Computed values

At the DFT (PBEsol) level, PrRu2P2 (I4/mmm) shows an average volume per atom of 15.6 Å^3/atom.
According to hybrid DFT (HSE06), Nb4AgAu3In4 (Imm2) has an average volume per atom of 18.7 Å^3/atom.